{"compound": "KNa2Nb3O9", "space_group": "P3m1, No. 156", "method": "PBE", "E_mix (ref. KNbO3 and NaNbO3, both R3m) [meV/atom]": 2.446}